Crystal	Symmetry	System	Theory	Remark	Result
rutile SnO2	P42/mnm	Ag migration by the interstitial mechanism, path: the lowest for long-range travel along one line, charge +1	DFT-PBEsol	not checked against measurements	migration barrier 0.09 eV; ΔV_m (> 0 if the migration barrier rises under compression) 1.6 Å3; biaxial strain sensitivity of the activation energy for migration, (001) plane, tension positive -29 meV/%; min. dE_m/dε over orientations (uniaxial stress ∥ [100], tensile ε > 0) -11 meV/%; maximum strain derivative of the migration barrier over orientations, uniaxial stress along [100] (tensile strain positive) -1 meV/%
Br/InP(110) with 16.3 Br atoms nm⁻² adsorbed on the originally clean surface	-	reaction 1/2 Br2(g) → Br(surface), A = 1.47 nm² per surface cell	HSE06//r²SCAN+rVV10	r2SCAN+rVV10 missed its lab check on metals; a lower structure may exist; a rebuilt layer, which a real surface needn't reach	avg. reaction energy, zero to current coverage -1.01 eV; coverage-averaged reaction energy, 12.2 nm⁻² → this coverage -0.55 eV
a-GaZnO (Ga:Zn = 2:1)	-	O atom (bonded to 1 Ga and 2 Zn; 2.85 Å from the defect) at interstitial H (charge +1; as a hydroxyl; nearest metals Zn at 2.4 Å, Ga at 2.4 Å, Ga at 2.5 Å, Zn at 2.6 Å and Ga at 2.7 Å)	DFT (r2SCAN)	not checked against measurements; a learned potential made the glass; without the cell's charged background, about 0.2 eV higher per unit of positive charge; with the core hole its sign may differ	initial-state chemical shift of the O 1s binding energy from its mean in the defect-free film -0.52 eV; initial-state O 1s core-level shift (CLS) from the same atom's binding energy in the pristine structure 0.08 eV
α-quartz SiO₂	-	Zr-for-Si substitution paired with a S-for-O substitution (ZrSi–SO), charge +3, spin 1/2, about C1 symmetry, nucleus: O with 2 Si at 1.59 to 1.64 Å, 3.01 Å from the atom with the most spin	r²SCAN on HSE06 geometries	-	¹⁷O quadrupolar coupling constant C_Q -5.63 MHz; Voronoi atomic spin population ρ 0.013 electrons
MoO₂Br₂ on the (110) surface of molybdenum precovered with 23.2 boron atoms per nm²	-	lateral cell area: 1.12 nm²	rev-vdW-DF2	this method missed its lab check on clean surfaces; a ligand has nearly left the adsorbed molecule; it may split as it lands	ΔΔE_ads vs. clean surface (positive = weaker binding) 3.47 eV
alpha-quartz GeO₂	P3₁21, no. 152	N-for-O substitution (NO), μ_tot(q = +2) = 1 μB, μ_tot(q = +1) = 2 μB, q = +1 in a metastable atomic configuration	DD-r²SCAN	it has rearranged away from the named sites; the same atoms are lower as another defect; such values missed their lab check	vertical transition energy for radiative electron capture, initial charge state +2 1.76 eV; vertical defect-to-conduction-band transition energy, initial charge +1 6.12 eV; vertical optical emission energy, defect to valence band, charge +1 before capture 1.70 eV; optical ionization energy (vertical) for hole detrapping from charge +2 6.06 eV
otherwise H-terminated Si(111)	-	band of the umbrella of SiH3 bonded to Si (2 modes per cell) at the reacting site after the step Si2H6(g) → SiH3* + SiH3* (at two neighbouring top atoms (bare Si and bare Si)), A_cell = 1.2 nm²	DFT-PBEsol	not checked against measurements; the product may have lower forms	integrated IR absorption intensity per cell, polarised along the surface normal 140 km/mol
Ti solute at the Σ = 27 (115)[1-10] symmetrical tilt boundary in face-centred cubic Cu	-	solute in place of Cu, solute density per area 3.01 nm⁻²	PBEsol + Landauer transport	the same calculation in r2SCAN missed its lab check on pure metals' clean boundaries; may depend on the cell's size; may not be converged	added area-specific resistance vs. the undoped boundary 0.257 fΩ m²; areal resistance 0.378 fΩ m²; average electron reflection coefficient 30.0 %; conductance per area from the Landauer formula 0.7926 ×10¹⁵ S/m²
amorphous In-Ga oxide (In:Ga = 1:1)	-	H atom (neighbours Ga at 1.80 Å (which has 4 O), In at 1.84 Å (4 O); nearest O at 2.30 and 2.43 Å) at an O vacancy holding one H (charge +1; as H on metal; the missing O was bonded to 1 In and 2 Ga; nearest metals Ga at 1.6 Å, In at 2.1 Å, Ga at 2.1 Å, In at 3.5 Å and Ga at 3.7 Å)	HSE06 on r²SCAN geometries	such values missed their lab check, which had only other elements; a learned potential made the glass	²H quadrupole coupling constant C_Q 0.045 MHz; electric field gradient asymmetry parameter 0.64
amorphous In-Ga oxide (In:Ga = 2:1)	-	O atom (bonded to 1 In and 2 Ga; to 1 In and 3 Ga without the defect; 3.92 Å from the defect) at an O vacancy with one H 2.6 Å away (charge -1; as H on metal; the missing O was bonded to 2 In and 1 Ga; the metals nearest to the vacant site are In at 1.4 Å, In at 1.9 Å, Ga at 2.2 Å, In at 3.4 Å and In at 3.4 Å)	DFT (r2SCAN)	such values missed their lab check; a learned potential made the glass; metals trap two of the electrons, and in HSE06 such forms are almost never as stable as charge +1; the sign means little, as η is near 1	nuclear quadrupole coupling constant C_Q of ¹⁷O 3.19 MHz; electric field gradient asymmetry parameter 0.99
pristine hexagonal La₂O₃(0001)	-	S atom (in C2H5S; bonded to C, and to 3 La of the surface) of reacted EtSH (split into C2H5S (on La) and H (on O)), surface concentration Γ = 0.83 nm⁻²	r²SCAN+rVV10	other products may be lower	bond length d(S-C) 1.83 Å; shortest S(adsorbate)–La(surface) bond length 3.09 Å; maximum bond length r_max(S–La_surf) 3.15 Å; Δz above the uppermost heavy atom of the adsorbate-free surface 1.5 Å
Hf(HN(CH3)2)(N(CH3)2)Cp(NH) adsorbed on Hf/N-terminated HfN(100)	-	-	rev-vdW-DF2	some starts fell apart, so it may be short-lived	shortest adsorbate-to-substrate Hf–N bond distance 2.42 Å; minimum Hf(ads)-Hf(surf) bond distance 3.21 Å; shortest adsorbate-to-substrate N–Hf bond distance 2.08 Å; shortest adsorbate-to-substrate C–Hf bond distance 2.54 Å; longest Hf-N bond length in the adsorbate 2.56 Å; longest C-N bond length in the adsorbate 1.48 Å